Calculations on CoTeI in P21/m with r2SCAN+rVV10 (remark: doubtful) yield a CBM effective mass of 0.48 mₑ.
With HSE06, we obtain for orthorhombic AcBr2I in Cmcm a CBM effective mass of 0.62 mₑ.